Compound, Space group, System, Functional, Remark, CBM effective mass [mₑ]
ScTaO4, Cmmm, -, r2SCAN meta-GGA, doubtful, 0.87
Cu2InAlO4, No. 12, -0.5% uniaxial strain along [100], DFT (PBEsol), -, 0.54